Simulation summary

With DFT-r2SCAN, we obtain for the (10-13) surface of Hf2BN (space group P63/mmc) a surface energy σ of 2.47 J m-2.
With DFT-r2SCAN, we obtain for the (201) surface plane of Nb2Co2AlSb (space group No. 115) (spin polarisation off) (remark: may be polar) a surface energy σ of 2.27 J m-2.